{"formula": "BaCa2La", "sg": "P4/mmm", "xc": "PET-OMAD-S (machine-learned potential)", "lowest zone-center optical phonon frequency (negative if imaginary) [1/cm]": 62.22}
{"formula": "Pb2SnSTe2", "sg": "P3m1", "case": "biaxially strained by +1.6% in the (0001) plane", "xc": "r2SCAN meta-GGA", "remark": "without LO-TO splitting", "maximum zone-center phonon frequency (no LO-TO splitting) [1/cm]": 174}
{"formula": "ThNBr", "sg": "P4/nmm", "case": "-1.5% biaxial strain in the (001) plane", "xc": "HSE06 hybrid DFT", "remark": "doubtful: it relaxed to a cell whose proportions differ from the given one's by over 8%", "lowest zone-center optical phonon frequency (negative if imaginary) [1/cm]": 66.28}
{"formula": "Mg7ZnSn4", "sg": "P-43m", "case": "on the lattice of Mg7ZnGe4", "xc": "HSE06 hybrid DFT", "remark": "without LO-TO splitting", "maximum zone-center phonon frequency (no LO-TO splitting) [1/cm]": 345}